{"compound": "nitrogen vacancy (V_N) in the vicinity of the HfO2/GaN(0001) interface", "system": "d = 1.5 Å from interface 1 into GaN, (0001) Ga-face of GaN abutting HfO2, NN: 4 Ga", "method": "DFT-HSE06", "remark": "one site in one model; a metastable level; the defect moves or rebonds away from this site; includes a wider rearrangement of the stack; not converged with the cell's size; this method missed its lab check; includes rebonding", "defect level above the GaN VBM for a change of charge from +2 to +3 with atoms frozen in the initial-state geometry [eV]": 0.04, "Franck-Condon shift in the final state of the +2 → +3 charge transition [eV]": 1.86, "ΔQ = (Σ m_i ΔR_i²)^½ between charge states +3 and +2 [amu^½ Å]": 18.0}
{"compound": "nitrogen vacancy (V_N) in the vicinity of the Si3N4/GaN(1-100) interface", "system": "1.3 Å from interface 2 in a-Si3N4, coordinated by 3 Si", "method": "DFT-HSE06", "remark": "one site in one model; one charge is only metastable; not converged with the cell's size; this method missed its lab check; includes rebonding", "defect level above the GaN VBM for a change of charge from -1 to 0 with atoms frozen in the initial-state geometry [eV]": 2.34, "Franck-Condon shift in the final state of the -1 → 0 charge transition [eV]": 1.10, "ΔQ = (Σ m_i ΔR_i²)^½ between charge states 0 and -1 [amu^½ Å]": 3.8}